First-principles data

r²SCAN + spin-orbit coupling predicts that LaNi4Si (space group Cmmm) (r2SCAN structure, axes c < a < b) has a ballistic conductance per unit area across the (111) plane of 0.580 ×10¹⁵ S/m².